DFT results

At the transition-state theory on r2SCAN+rVV10 level, the reaction [C3H4F3S]* + HfCl4 → Cl* + [C3H4F3S]HfCl3 at a full inhibitor layer of CF3C2H4SH (bound by CF3C2H4SH + OH* → C3H4SF3* + H2O; 3.3 per nm²) on amorphous HfO2 with 6.7 OH per nm² (1.19 nm² cell, gas at 10 Pa) (remark: not checked against measurements; from a constrained structure, not a true saddle; in the adsorbed product the ligand only bridges to the surface; one patch of a glass that a learned potential made; the constraint may raise the top; the products lie above the transition state; the separated products may be too high; with estimated vibrations) shows a lg(r_net / s⁻¹) per site, competing pathways excluded, T = 150 °C of 2.3, a lg(r_net / s⁻¹) per site, competing pathways excluded, T = 250 °C of 2.9 and a lg(r_net / s⁻¹) per site, competing pathways excluded, T = 350 °C of 2.3.